[r2SCAN+rVV10] supported Co_2 cluster on θ-TaN(0001) terminated by a complete NH layer at the next N positions, most stable structure located, not reacted with the substrate (remark: this method missed its lab check; rests on an intact structure that is metastable against reacting with the surface; the program warned about an electronic state; the slab's magnetism may be an artefact; an idealized termination): energy gain per atom on clustering of isolated adatoms (positive if clustering is favorable) = -0.38 eV, energy required to detach a single atom from the cluster onto the bare surface as an isolated adatom = -0.76 eV, E_b/n relative to isolated gas-phase atoms (positive = bound) = 2.57 eV
[GGA-PBEsol] Pt4 cluster on Ru(0001), most stable structure located, not reacted with the substrate (remark: the same calculation in r2SCAN+rVV10 missed its lab check; a larger cell may hold a lower, longer shape): energy gain per atom on clustering of isolated adatoms (positive if clustering is favorable) = 0.32 eV, energy required to detach a single atom from the cluster onto the bare surface as an isolated adatom = 0.34 eV, per-atom energy with the bulk metal as zero = 0.26 eV, E_2 + E_2 − E_N (adsorbed clusters, N the total number of atoms) = 0.67 eV
[r2SCAN+rVV10] a 5-atom Cu cluster on α-cristobalite SiO2(101) with 4.9 Cl per nm², lowest form found, unreacted with the surface (remark: this method missed its lab check): energy gain per atom on clustering of isolated adatoms (positive if clustering is favorable) = 1.85 eV, per-atom energy with the bulk metal as zero = 1.99 eV, E_b/n relative to isolated gas-phase atoms (positive = bound) = 2.15 eV, E_3 + E_2 − E_N (adsorbed clusters, N the total number of atoms) = 2.14 eV
[GGA-PBEsol] Rh3 cluster on Mo(110), most stable structure located, not reacted with the substrate (remark: the same calculation in r2SCAN+rVV10 missed its lab check): energy gain per atom on clustering of isolated adatoms (positive if clustering is favorable) = 0.13 eV, energy required to detach a single atom from the cluster onto the bare surface as an isolated adatom = 0.27 eV, per-atom energy with the bulk metal as zero = -0.24 eV, E_b/n relative to isolated gas-phase atoms (positive = bound) = 6.91 eV
[rev-vdW-DF2] Rh_3/H:Ge(100)-(2×1), each dimer atom singly H-capped, minimum-energy geometry found, adsorbate–surface reaction allowed (remark: the same calculation in r2SCAN+rVV10 missed its lab check; it reacts with the surface, and a lower structure may well be missing): energy gain per atom on clustering of isolated adatoms (positive if clustering is favorable) = 0.96 eV, per-atom energy with the bulk metal as zero = 0.54 eV, E_b/n relative to isolated gas-phase atoms (positive = bound) = 5.57 eV
[RPBE] cluster of 3 Al atoms on the bare ZrN(100) surface, most stable structure located, not reacted with the substrate (remark: the same calculation in r2SCAN+rVV10 missed its lab check): energy gain per atom on clustering of isolated adatoms (positive if clustering is favorable) = 0.24 eV, energy required to detach a single atom from the cluster onto the bare surface as an isolated adatom = 0.21 eV, per-atom energy with the bulk metal as zero = 0.23 eV, E_b/n relative to isolated gas-phase atoms (positive = bound) = 2.93 eV
[rev-vdW-DF2] 2-atom Pd cluster on H-passivated Si(111) with one H per surface Si atom, minimum-energy geometry found, adsorbate–surface reaction allowed (remark: the same calculation in r2SCAN+rVV10 missed its lab check; it reacts with the surface, and a lower structure may well be missing): energy gain per atom on clustering of isolated adatoms (positive if clustering is favorable) = 0.16 eV, per-atom energy with the bulk metal as zero = 0.83 eV, E_b/n relative to isolated gas-phase atoms (positive = bound) = 3.19 eV
[HSE06+D3(BJ)//r2SCAN+rVV10] Ru_2 cluster on the clean m-HfO₂(1̄11) surface, most stable structure located, not reacted with the substrate (remark: the same calculation in r2SCAN+rVV10 missed its lab check; rests on an intact structure that is metastable against reacting with the surface; the program warned about an electronic state): energy gain per atom on clustering of isolated adatoms (positive if clustering is favorable) = 0.72 eV, energy required to detach a single atom from the cluster onto the bare surface as an isolated adatom = 1.44 eV
[rev-vdW-DF2] a 6-atom Ir cluster on bare wurtzite ZnO(10-10), lowest form found, unreacted with the surface (remark: the same calculation in r2SCAN+rVV10 missed its lab check; a larger cell may hold a lower, longer shape; rests on an intact structure that is metastable against reacting with the surface; the flat form isn't level): energy gain per atom on clustering of isolated adatoms (positive if clustering is favorable) = 2.51 eV, energy required to detach a single atom from the cluster onto the bare surface as an isolated adatom = 3.27 eV, per-atom energy with the bulk metal as zero = 2.33 eV, E_b/n relative to isolated gas-phase atoms (positive = bound) = 5.38 eV, E_4 + E_2 − E_N (adsorbed clusters, N the total number of atoms) = 3.82 eV, E_3 + E_3 − E_N (adsorbed clusters, N the total number of atoms) = 3.87 eV
[rev-vdW-DF2] Cu_4/TiO₂(110) (rutile, clean surface), most stable structure located, not reacted with the substrate (remark: the same calculation in r2SCAN+rVV10 missed its lab check; the program warned about an electronic state; depends on the slab's thickness): energy gain per atom on clustering of isolated adatoms (positive if clustering is favorable) = 0.46 eV, energy required to detach a single atom from the cluster onto the bare surface as an isolated adatom = 0.43 eV, per-atom energy with the bulk metal as zero = 1.31 eV, E_b/n relative to isolated gas-phase atoms (positive = bound) = 2.28 eV, E_2 + E_2 − E_N (adsorbed clusters, N the total number of atoms) = 0.34 eV
[r2SCAN+rVV10] 2-atom Cu cluster on a free-standing MoS₂ monolayer with 1/16 of the top-layer S atoms removed, most stable structure located, not reacted with the substrate (remark: this method missed its lab check; each separated part has a vacancy of its own; a much lower form may have been missed): energy gain per atom on clustering of isolated adatoms (positive if clustering is favorable) = -0.38 eV, energy required to detach a single atom from the cluster onto the bare surface as an isolated adatom = -0.76 eV
[RPBE] a 2-atom Ir cluster on bare NiAl(110), lowest form found, unreacted with the surface (remark: the same calculation in r2SCAN+rVV10 missed its lab check): energy gain per atom on clustering of isolated adatoms (positive if clustering is favorable) = 0.21 eV, energy required to detach a single atom from the cluster onto the bare surface as an isolated adatom = 0.41 eV, per-atom energy with the bulk metal as zero = 1.37 eV, E_b/n relative to isolated gas-phase atoms (positive = bound) = 5.16 eV
[r2SCAN+rVV10] a 5-atom Ta cluster on bare TiN(111), ending in Ti, lowest form found, unreacted with the surface (remark: this method missed its lab check; the program warned about an electronic state; the slab's magnetism may be an artefact): energy gain per atom on clustering of isolated adatoms (positive if clustering is favorable) = 0.93 eV, energy required to detach a single atom from the cluster onto the bare surface as an isolated adatom = 1.10 eV
[GGA-PBEsol] a 2-atom Co cluster on bare MgO(100), lowest form found, unreacted with the surface (remark: the same calculation in r2SCAN+rVV10 missed its lab check): energy gain per atom on clustering of isolated adatoms (positive if clustering is favorable) = 1.12 eV, energy required to detach a single atom from the cluster onto the bare surface as an isolated adatom = 2.24 eV, per-atom energy with the bulk metal as zero = 3.15 eV, E_b/n relative to isolated gas-phase atoms (positive = bound) = 2.67 eV
[r2SCAN+rVV10] a 5-atom Mo cluster on bare β-Mo2N(001), lowest form found, unreacted with the surface (remark: this method missed its lab check; the slab's magnetism may be an artefact): energy gain per atom on clustering of isolated adatoms (positive if clustering is favorable) = 0.94 eV, energy required to detach a single atom from the cluster onto the bare surface as an isolated adatom = 1.03 eV, per-atom energy with the bulk metal as zero = 1.45 eV, E_b/n relative to isolated gas-phase atoms (positive = bound) = 4.54 eV
[RPBE] a 6-atom Ag cluster on Cu(100), lowest form found, unreacted with the surface (remark: the same calculation in r2SCAN+rVV10 missed its lab check; a larger cell may hold a lower, longer shape): energy gain per atom on clustering of isolated adatoms (positive if clustering is favorable) = 0.13 eV, energy required to detach a single atom from the cluster onto the bare surface as an isolated adatom = 0.16 eV, per-atom energy with the bulk metal as zero = -0.01 eV, E_b/n relative to isolated gas-phase atoms (positive = bound) = 2.02 eV, E_4 + E_2 − E_N (adsorbed clusters, N the total number of atoms) = 0.14 eV, E_3 + E_3 − E_N (adsorbed clusters, N the total number of atoms) = 0.10 eV